Computed values

* MoW₃S₈ (No. 160): r²SCAN+D3(BJ) volume 17.9 Å³/atom
* GeSi₃ (No. 156): DFT-PBEsol volume 20.7 Å³/atom
* Na₂AgIn₃S₆ (No. 12): DFT-r2SCAN volume 20.6 Å³/atom
* V₆FeNi (No. 200): DFT-PBEsol volume 12.1 Å³/atom
* Sn2Ge2Te3Se (Cm): DFT-r2SCAN volume 29.4 Å³/atom
* In₂GaSb₃ (No. 9): DFT-r2SCAN volume 33.0 Å³/atom
* GaAlO₃ (No. 161): PET-OMat-S+D3(BJ) (machine-learned potential) volume 9.2 Å³/atom
* Mg₂Cd₂S₂TeSe (No. 35): PET-OMAD-S (machine-learned potential) volume 26.8 Å³/atom